Calculated properties

We ran HSE on a neutral germanium vacancy (9-fold site) in Sc5Ge3 [Fmmm] (32-atom supercell) and found that its DOS within ~0.4 eV of EF is 0.745 states/eV per atom. We ran HSE on In substituting for Si in Ag2CuSiS4 [I-4] (1 in 4) and found that its DOS within ~0.4 eV of EF is 0.508 states/eV per atom.